Simulation summary

We ran HSE06 with spin-orbit coupling on Ca3In2O6 [Pmc21, No. 26] and found that its excess of the least direct gap over the band gap by HSE06 with spin-orbit coupling is 0.00 eV and its narrowing of HSE06's band gap by spin-orbit coupling is 0.00 eV.